Calculated properties

Calculations on the initial uptake of MoOF4 after the inhibitor aniline (100 Pa; a layer with a one-molecule gap in each cell wherever it stays) on clean Mo(110) compared with amorphous SiO₂ with an OH density of 4.1 nm⁻² (P_prec = 10 Pa) with transition-state theory on optB88-vdW//r²SCAN+rVV10 (no better than guessing on published processes) (remark: r2SCAN+rVV10 missed its lab check on sticking probabilities; first steps on ideal surfaces, not a film's selectivity; one patch of a glass that a learned potential made; the slab has a lower form; this approach missed its lab check on selectivity; uptake on Mo(110) may be too high) yield a log10 of the uptake rate ratio of Mo(110) to SiO₂ at 250 °C of 0.1, a log10 of the uptake rate ratio of Mo(110) to SiO₂ at 400 °C of 0.8 and a log10 of the uptake rate ratio of Mo(110) to SiO₂ at 550 °C of 1.5.